With DD-PBE0 on r2SCAN geometries, we obtain for copper interstitial in hydrogenated SiCN glass, 39 at.% hydrogen (charge state q = 0, arithmetic mean over cells) (remark: not checked against measurements; the glass is a bond-switching model) an overall barrier to travel 10 Å from the most stable position of 1.37 eV.
With PBEsol on r2SCAN geometries, we obtain for an added Li atom in a-La2Si2O7 (charge state q = +1, arithmetic mean over cells) (remark: not checked against measurements; a learned potential made the glass) an overall barrier to travel 10 Å from the most stable position of 1.30 eV.
Calculations on an extra Cu atom in amorphous InGaZnO4 (charge +1, mean over cells) with DFT-r2SCAN (remark: not checked against measurements; a learned potential made the glass; a lower path may be missing) yield an overall barrier to travel 10 Å from the most stable position of 1.84 eV.
Calculations on an added Cu atom in a-Ta3N5 (charge state q = +2, arithmetic mean over cells) with HSE06 on r2SCAN geometries (remark: not checked against measurements; a learned potential made the glass; charge or spin leaves the guest in some cells) yield an overall barrier to travel 10 Å from the most stable position of 2.15 eV.
With HSE06 on r2SCAN geometries, we obtain for an interstitial Na atom in hydrogenated amorphous carbon (a-C:H) containing 36 at.% H (charge state q = +1, arithmetic mean over cells) (remark: not checked against measurements; the glass is a bond-switching model) an overall barrier to travel 10 Å from the most stable position of 0.86 eV.
With r2SCAN+rVV10 on r2SCAN geometries, we obtain for an added Li atom in a-In2O3 (charge state q = +1, arithmetic mean over cells) (remark: not checked against measurements; a learned potential made the glass) an overall barrier to travel 10 Å from the most stable position of 1.41 eV.
With DD-PBE0 on r2SCAN geometries, we obtain for an interstitial Mo impurity in carbon-doped silicon oxide (SiCOH) with 2 CH3 per 3 Si (charge state q = 0, arithmetic mean over cells) (remark: not checked against measurements; the glass is a bond-switching model; a saddle is unconfirmed; an electronic state is unsure) an overall barrier to travel 10 Å from the most stable position of 2.28 eV.
With DD-PBE0 on r2SCAN geometries, we obtain for an added Li atom in a-Si4O5N2 (charge state q = 0, arithmetic mean over cells) (remark: not checked against measurements; a learned potential made the glass; charge or spin leaves the guest in some cells) an overall barrier to travel 10 Å from the most stable position of 1.27 eV.
With r2SCAN+rVV10 on r2SCAN geometries, we obtain for an added Al atom in a-AlN (charge state q = +3, arithmetic mean over cells) (remark: not checked against measurements; a learned potential made the glass; a lower path may be missing) an overall barrier to travel 10 Å from the most stable position of 3.63 eV.
With HSE06 on r2SCAN geometries, we obtain for an extra Cu atom in amorphous TeO2 (charge 0, mean over cells) (remark: not checked against measurements; a learned potential made the glass; charge or spin leaves the guest in some cells) an overall barrier to travel 10 Å from the most stable position of 1.22 eV.
With DD-PBE0 on r2SCAN geometries, we obtain for an added Al atom in a-MgSiO3 (charge state q = 0, arithmetic mean over cells) (remark: not checked against measurements; a learned potential made the glass; charge or spin leaves the guest in some cells; an electronic state is unsure; may be too low, as a lower state was found) an overall barrier to travel 10 Å from the most stable position of 3.28 eV.
Calculations on an interstitial Li atom in hydrogenated amorphous carbon (a-C:H) containing 36 at.% H (charge state q = 0, arithmetic mean over cells) with HSE06 on r2SCAN geometries (remark: not checked against measurements; the glass is a bond-switching model; charge or spin leaves the guest in some cells) yield an overall barrier to travel 10 Å from the most stable position of 1.40 eV.
With DFT-r2SCAN, we obtain for one additional Li atom in a densified amorphous SiO2 network (charge state q = 0, arithmetic mean over cells) (remark: not checked against measurements; the glass is a bond-switching model; charge or spin leaves the guest in some cells) an overall barrier to travel 10 Å from the most stable position of 0.90 eV.
Calculations on an Co atom dissolved interstitially in amorphous SiOCN with 11% H content (charge state q = 0, arithmetic mean over cells) with DD-PBE0 on r2SCAN geometries (remark: not checked against measurements; the glass is a bond-switching model; a lower path may be missing; an electronic state is unsure) yield an overall barrier to travel 10 Å from the most stable position of 2.50 eV.
With HSE06 on r2SCAN geometries, we obtain for an added Ru atom in a-La2Si2O7 (charge state q = 0, arithmetic mean over cells) (remark: not checked against measurements; a learned potential made the glass) an overall barrier to travel 10 Å from the most stable position of 2.11 eV.
Calculations on an excess Na atom dissolved in OSG (SiCOH) with 1 methyl : 3 Si (charge state q = +1, arithmetic mean over cells) with DD-PBE0 on r2SCAN geometries (remark: not checked against measurements; the glass is a bond-switching model) yield an overall barrier to travel 10 Å from the most stable position of 0.63 eV.
With DFT-r2SCAN, we obtain for an interstitial Cd in fluorinated silica glass (SiOF) containing 7% F (charge state q = 0, arithmetic mean over cells) (remark: not checked against measurements; the glass is a bond-switching model) an overall barrier to travel 10 Å from the most stable position of 1.40 eV.
With PBEsol on r2SCAN geometries, we obtain for an extra Sb atom in porous organosilicate glass (SiCOH) with two methyl groups to three Si (charge 0, mean over cells) (remark: not checked against measurements; the glass is a bond-switching model; charge or spin leaves the guest in some cells; a saddle is unconfirmed) an overall barrier to travel 10 Å from the most stable position of 2.30 eV.
With DFT-r2SCAN, we obtain for an extra La atom in amorphous Si3N4 (charge +1, mean over cells) (remark: not checked against measurements; a learned potential made the glass; the guest binds to a flaw of the glass in some cells; a lower path may be missing; an electronic state is unsure) an overall barrier to travel 10 Å from the most stable position of 6.99 eV.
With PBEsol on r2SCAN geometries, we obtain for an Mo atom dissolved interstitially in amorphous SiOCN with 11% H content (charge state q = +1, arithmetic mean over cells) (remark: not checked against measurements; the glass is a bond-switching model; an electronic state is unsure; a lower path may be missing) an overall barrier to travel 10 Å from the most stable position of 1.92 eV.
With DFT-r2SCAN, we obtain for an added K atom in a-CaMgSi2O6 (charge state q = +1, arithmetic mean over cells) (remark: not checked against measurements; a learned potential made the glass) an overall barrier to travel 10 Å from the most stable position of 2.35 eV.
Calculations on an extra Zn atom in hydrogenated amorphous silicon carbide (SiC:H) with 42% H (charge state q = 0, arithmetic mean over cells) with r2SCAN+rVV10 on r2SCAN geometries (remark: not checked against measurements; the glass is a bond-switching model) yield an overall barrier to travel 10 Å from the most stable position of 2.24 eV.
Calculations on aluminum interstitial in hydrogenated SiCN glass, 39 at.% hydrogen (charge state q = +1, arithmetic mean over cells) with DFT-r2SCAN (remark: not checked against measurements; the glass is a bond-switching model; a lower path may be missing) yield an overall barrier to travel 10 Å from the most stable position of 3.44 eV.
Calculations on one Na interstitial in phosphorus-doped silica glass with one P per eight Si (charge state q = +1, arithmetic mean over cells) with DFT-r2SCAN (remark: not checked against measurements; the glass is a bond-switching model) yield an overall barrier to travel 10 Å from the most stable position of 0.91 eV.
Calculations on an extra Li atom in amorphous SiO2 of ordinary density, built by bond switching (charge +1, mean over cells) with r2SCAN+rVV10 on r2SCAN geometries (remark: not checked against measurements; the glass is a bond-switching model) yield an overall barrier to travel 10 Å from the most stable position of 0.64 eV.
Calculations on an extra In atom in amorphous Al2O3 (charge +1, mean over cells) with DD-PBE0 on r2SCAN geometries (remark: not checked against measurements; a learned potential made the glass; a lower path may be missing) yield an overall barrier to travel 10 Å from the most stable position of 4.13 eV.
Calculations on an extra Bi atom in hydrogenated amorphous silicon carbonitride (SiCN:H) with 39% H (charge 0, mean over cells) with DD-PBE0 on r2SCAN geometries (remark: not checked against measurements; the glass is a bond-switching model; an electronic state is unsure) yield an overall barrier to travel 10 Å from the most stable position of 2.19 eV.
Calculations on an interstitial Zn atom in organosilicate glass (SiCOH) with CH3:Si = 1:1 (charge state q = 0, arithmetic mean over cells) with HSE06 on r2SCAN geometries (remark: not checked against measurements; the glass is a bond-switching model; a lower path may be missing) yield an overall barrier to travel 10 Å from the most stable position of 1.41 eV.
Calculations on an added K atom in a-SrTiO3 (charge state q = +1, arithmetic mean over cells) with DD-PBE0 on r2SCAN geometries (remark: not checked against measurements; a learned potential made the glass; a lower path may be missing) yield an overall barrier to travel 10 Å from the most stable position of 2.12 eV.
Calculations on an added Cu atom in a-Hf2Si2O5N2 (charge state q = +1, arithmetic mean over cells) with PBEsol on r2SCAN geometries (remark: not checked against measurements; a learned potential made the glass) yield an overall barrier to travel 10 Å from the most stable position of 1.78 eV.
Calculations on an La atom dissolved interstitially in amorphous SiBCN with 8% H content (charge state q = +1, arithmetic mean over cells) with PBEsol on r2SCAN geometries (remark: not checked against measurements; the glass is a bond-switching model; the guest binds to a flaw of the glass in some cells; a lower path may be missing) yield an overall barrier to travel 10 Å from the most stable position of 3.20 eV.
Calculations on an extra Mo atom in amorphous Ga2O3 (charge +4, mean over cells) with DD-PBE0 on r2SCAN geometries (remark: not checked against measurements; a learned potential made the glass; a saddle is unconfirmed; a lower path may be missing) yield an overall barrier to travel 10 Å from the most stable position of 5.26 eV.